Compound, Case, Method, Remark, "Mo 3d5/2 BE (vs. EF, one-point calibration to experiment) [eV]", Mo 3d5/2 chemical shift referenced to the substrate's own Mo 3d5/2 line [eV]
clean (110) surface of molybdenum, "surface Mo atom (bonded to 10 Mo, and to Si of the adsorbate; 0.1 Å above the adsorbate-free surface's top heavy atom; one of 3 alike) beside intact adsorbed SiH2, adsorbed at a surface density of 0.89 × 10¹⁴ per cm²", PBEsol ΔSCF on r2SCAN+rVV10 geometries, "its lab check passed, but had no case like this; at best metastable, as a reacted form is lower", 227.73, -0.17